Computed values

bare Ta(110), surface Ta atom (bonded to 10 Ta, and to S of the adsorbate; level with the adsorbate-free surface's top heavy atom; one of 3 alike) beside reacted EtSH (split into C2H5S (on Ta) and H (on Ta)), coverage 0.81 per nm² / r2SCAN+rVV10 (remark: other products may be lower) / length of the shortest tantalum–tantalum bond: 2.74 Å / longest Ta-Ta bond distance: 3.72 Å / d(Ta–S_ads): 2.42 Å